DFT results

Within RPBE//rev-vdW-DF2, the reaction Hf(N(CH3)2)(NH3)(Cp)* → Hf(NH3)(Cp)* + N(CH3)2* on Hf/N-terminated HfN(100) (remark: this method puts whole depositions too far uphill) is found to have an energy change of the surface reaction, each species adsorbed on its own of 0.02 eV.
Within HSE06 ΔSCF on r2SCAN+rVV10 geometries, a Cl atom (bonded to 2 Zn of the surface) of reacted AlMe2Cl (split into C2H6Al (on F, O and Zn) and Cl (on Zn)) on fluorinated wurtzite ZnO(10-10) with 11.9 F per nm² (coverage = 0.75/nm2) (remark: its lab check passed, but had no case like this; the surface is metastable, as it has a lower form; other products may be lower) is found to have a Cl 2p3/2 core ionization energy (relative to the vacuum level of the surface with no adsorbate, calibrated using one experimental peak) of 205.53 eV.
SiI3CH3* → CH3* + SiI3* on Si/Ti-terminated Ti5Si3(0001) was studied in harmonic transition-state theory on r2SCAN+rVV10//rev-vdW-DF2 (remark: the same calculation in rev-vdW-DF2 missed its lab check on barriers; run without spin, with rev-vdW-DF2's change with spin added; the program warned about an electronic state; it probably has a faster way to split; only an estimate, as no saddle converged; further bonds break past the saddle), where its log10 kf(200 °C) in s⁻¹ equals 7.4, its log10 kf(300 °C) in s⁻¹ equals 8.5, its log10 kf(400 °C) in s⁻¹ equals 9.4, its log10 of the reverse reaction rate per site in s⁻¹ at unit coverages and 300 °C equals -14.0 and its log10 of the reactive uptake coefficient per gas-surface collision at T = 300 °C equals 0.0.
F_O in a-InGaZnO4 (cooling rate 3 K/ps) (mean of the values at the individual sites) was studied in HSE06 + transition-state theory with r2SCAN prefactors (remark: a learned potential made the glass; not checked against measurements; a lower hop is often missed; one hop doesn't show how mobile it is), where its log10 of the F hopping rate in s⁻¹ over the lowest barrier, charge state +1, at 100 °C equals -8.6, its log10 of the F hopping rate in s⁻¹ over the lowest barrier, charge state +1, at 250 °C equals -2.3 and its log10 of the F hopping rate in s⁻¹ over the lowest barrier, charge state +1, at 400 °C equals 1.2.
Within rev-vdW-DF2, the band of the symmetric Mo-O stretch of O bonded to three Mo (one mode per cell) at the reacting site after the step OH* → O* + H* (earlier: OH is adsorbed alone) on Mo(110) (clean) (in-plane cell area of 1.1 nm²) (remark: the product may have lower forms) is found to have a mean internuclear distance r of the bonds taking part in the stretch of 2.057 Å.
Ga replacing As near the interface between an Al2O3 overlayer and cation-terminated In0.5Ga0.5As(001) (d = 2.6 Å from interface 1 on the In0.5Ga0.5As side, upper In0.5Ga0.5As (001) face with cation termination contacting Al2O3, 2×Ga + 2×In coordination) was studied in HSE06 (remark: one site in one model; one charge is only metastable; includes a wider rearrangement of the stack; not converged with the cell's size; this method missed its lab check; includes rebonding), where its mass-weighted atomic displacement on charge capture or emission, ΔQ (0/-2) equals 14.1 amu^½ Å.
Within r2SCAN, diffusion of the interstitial B along the Σ11 (113)[1-10] symmetric tilt grain boundary in L12 Al3Sc (remark: not checked against measurements) is found to have a ΔEm ([1-10]) of 1.65 eV, a ΔEm ([33-2]) of 2.48 eV, a lowest-direction migration energy relative to bulk of -0.08 eV and a migration barrier in the easiest direction minus the bulk's, plus the segregation energy of -1.61 eV.
Bi on Ga's site in Ga7AlAs8 (F-43m) (an ordered alloy, on the 4a site with 4 As neighbours at a mean 2.46 Å) was studied in r2SCAN, where its closest bismuth–arsenic distance, charge state 0 equals 2.77 Å and its magnitude of the Bi displacement from its lattice site for defect charge 0 equals 0.28 Å.
Within RPBE//rev-vdW-DF2, the reaction NiCp(NO)* → Ni(NO)* + (Cp)* on Si-terminated NiSi2(111) precovered with 15.6 Si per nm² (in-plane cell area 1.15 nm²) (remark: the surface itself rearranges; the clean surface was searched harder than the layer; only an estimate, as no saddle converged) is found to have a coverage-induced shift of the transition-state energy from its clean-surface value, both relative to the gas phase of 1.12 eV.
the reaction Ir(Me-amd)(CO)2* → Ir(CO)2* + Me-amd* on Ir(111) precovered with 15.5 Zn per nm² (1.61 nm² cell, Me-amd: N,N'-dimethylacetamidinate) was studied in harmonic transition-state theory on RPBE//rev-vdW-DF2 (remark: DFT didn't follow the whole path; may be too fast, as any rise to the separated fragments isn't counted), where its log10 of the reactive uptake coefficient per gas-surface collision at T = 300 °C equals -16.0.
Within r2SCAN, a Ga atom (bonded to 5 O at 1.84 to 1.99 Å) in non-crystalline In–Ga–Zn oxide with [In]:[Ga]:[Zn] = 5:1:3 (non-defective cell, melt-quench realization 5) (remark: such values missed their lab check; a learned potential made the glass; the sign means little, as η is near 1) is found to have a ⁷¹Ga quadrupole coupling C_Q (eQV_zz/h) of -10.7 MHz and an asymmetry ηQ of the quadrupole coupling tensor of 0.95.
The Mn_Cu–Cl_Cu defect pair in Cu (Fm-3m) (108-site supercell, pair separation 2.45 Å, lattice-site separation 2.53 Å, 4 common host neighbors) was studied in r2SCAN, where its shortest Cl-Cu interatomic distance equals 2.61 Å and its off-center displacement of Cl equals 0.10 Å.
Within r2SCAN+rVV10, a CuInP2S6-type monolayer of CuBiP2S6 (relaxed from a polar start, dipole pointing up) (remark: not checked against measurements) is found to have a calculated band gap of 2.3 eV.
Silicon-site lead in α-quartz SiO2 (charge -1, spin 1/2, about C1 symmetry, nucleus: O with 1 Si at 1.58 Å and 1 Pb at 2.10 Å, 2.1 Å from the atom with the most spin) was studied in HSE06, where its ¹⁷O HFC principal value Aii (lowest in magnitude) equals -54.6 MHz, its ¹⁷O HFC principal value Aii (second largest in magnitude) equals -54.7 MHz, its ¹⁷O principal hyperfine coupling constant (largest in magnitude) equals -108 MHz and its core-polarization contribution to the ¹⁷O isotropic hyperfine coupling constant equals 13.7 MHz.
Within r2SCAN on HSE06 geometries, the complex formed by oxygen-site fluorine and yttrium-site zirconium in cubic Y2O3 (Ia-3) (charge -1, spin 1/2, on the Y site with 6 O at a mean 2.28 Å, about C1 symmetry, nucleus: Zr with 5 O at 2.07 to 2.44 Å, part of the defect, 3.94 Å from the atom with the most spin) (remark: hardly checked against measurements for such a metal; the isotropic part is numerically unsure by about 3 MHz; the isotropic part lacks core polarization; in a test radical the isotropic part was over 25% off the all-electron value) is found to have an isotropic ⁹¹Zr HFCC of -0.47 MHz.
Within PBE0-D3(BJ) on r2SCAN+rVV10 geometries, the reaction Si-O + H2S → Si-SH + H-O of one molecule with one Si-O bond in porous organosilicate glass (SiCOH) with two methyl groups to three Si (modelled as Si27C18O45H54) (at one 1.61 Å bond picked as typical, with the attacked Si bonded to 4 O, and the leaving O to 2 Si at an angle of 149° to the bond) (remark: the glass is a bond-switching model) is found to have a calculated E_LUMO − E_HOMO at Γ for the starting cell without the molecule of 7.77 eV, a calculated reactant-state energy gap of the cell at the Gamma point (molecule alongside) of 6.31 eV, a calculated zone-center band gap of the transition-state supercell of 6.26 eV and a calculated Γ-point band gap of the product supercell of 6.67 eV.
Within rev-vdW-DF2, an ordered monolayer of the thiol C8H18S (R-SH → RS* + H*, R = octyl, H* on a surface anion) on clean MgO(100) surface (areal density 3.25 nm⁻², 2-molecule supercell) (remark: this kind of calculation missed its lab check; protons moved, so the layer isn't quite the equation's product) is found to have a film thickness from the topmost atom of the uncoated substrate to the topmost atom of the monolayer, ignoring hydrogen of 8.5 Å.
Within PBEsol on HSE06 geometries, the complex formed by aluminum-site zinc and a nitrogen monovacancy in w-AlN (charge -1, spin 1/2, about Cs symmetry, nucleus: Al with 4 N at 1.87 to 1.90 Å, 5.9 Å from the atom with the most spin, mean of 2 alike) is found to have a ²⁷Al nuclear quadrupole coupling constant (NQCC) of 2.48 MHz and a Voronoi spin population of the atom of 0.008 electrons.
Within LAK ΔSCF on r2SCAN geometries, a Zn atom (neighbours O at 1.90, 1.90, 1.98 and 2.28 Å; nearest metal Ga at 2.92 Å; 2.72 Å from the defect) at interstitial H (charge +1; as a hydroxyl; nearest metals Ga at 2.4 Å, Zn at 2.5 Å, Zn at 2.5 Å, Zn at 2.7 Å and Zn at 2.7 Å) in amorphous Ga-Zn-O with Ga:Zn = 1:2 (remark: not checked against measurements; a learned potential made the glass; includes a lasting rearrangement of the glass; without the cell's charged background, about 0.2 eV higher per unit of positive charge) is found to have a ΔEB(Zn 2p) with respect to the pristine-film Zn average of -0.14 eV.
Cu-for-Al substitution at the NiAl(110)‖bcc-Ta(110) coincidence interface (0.70 nm² of interface per solute atom, supercell with 2:3 surface cells, rotation angle 0°, in-plane strains in Ta of 0.1% and 0.1%) was studied in RPBE (remark: the same calculation in r2SCAN missed its lab check; an idealized interface, with no sites tried inside the Ta; the conductor would break within itself first), where its Rice-Wang ΔW_sep per solute, solute retained on the cleaved Ta surface (< 0 embrittling) equals 1.00 eV.
Within PBEsol ΔSCF on HSE06 geometries, a Si atom (bonded to 4 O at 1.57 to 1.78 Å; 1.9 Å from the defect's centre; 5.1 Å into the amorphous SiO2 from the interface) at an O vacancy (charge +2; 5.7 Å into the amorphous SiO2 from the interface) in a stack of a-SiO2/a-InGaZnO4 stack (model 2) (remark: atoms' shifts narrowly missed their lab check; one small model of the interface; atoms move off their sites; the frozen core made Si's shifts 12% too large in test molecules) is found to have an EB − ⟨EB⟩ for Si 2p (average taken inside the amorphous SiO2 without the defect) of 2.12 eV, a Si 2p initial-state shift with respect to the average binding energy in the interior of the amorphous SiO2 without the defect of 2.23 eV and a final-state relaxation component of the silicon 2p photoemission shift from the average line inside the amorphous SiO2 before the defect is introduced of -0.11 eV.
Within rev-vdW-DF2, TaCl4 on Al3Ta(110) with Al termination and an I precoverage of 4.3 per nm² (in-plane cell area 1.4 nm²) (remark: the layer rearranges into a higher form than its reference, and a lower one may exist; an adsorbed state may be short-lived) is found to have an adsorbate net charge from Bader charge analysis of -1.35 e, an adsorption-induced work function shift Δφ of -0.03 eV and a highest-frequency harmonic mode of the adsorbate of 336 cm⁻¹.
The complex formed by lanthanum-site strontium and an oxygen monovacancy in hexagonal La2O3 (charge +1, on the O site with 4 La at 2.37 to 2.45 Å, atom: Sr with 6 O at 2.44 to 2.68 Å, part of the defect) was studied in HSE06 ΔSCF on r2SCAN geometries (remark: such values missed their lab check, which had only other elements), where its Sr 3d core-level binding energy shift relative to substitutional Sr on the La site in charge state -1 equals 0.23 eV.
Within r2SCAN-D4/SMD//B3LYP-D4 with no outer waters, the aqueous conversion of [Sb(C10H13N2O8)] (roughly square pyramidal, singlet, ligand bound by 2 amine N and 3 carboxyl O, protonated at carboxyl O) to [Sb(C10H13N2O8)(H2O)] (pentagonal pyramidal, singlet, ligand bound by 2 amine N and 3 carboxyl O, protonated at carboxyl O) (balanced by liquid water; ligand, in any protonation state: ethylenediaminetetraacetate) (remark: not checked against measurements) is found to have a standard Gibbs free energy change at 25 °C of 26.3 kJ/mol.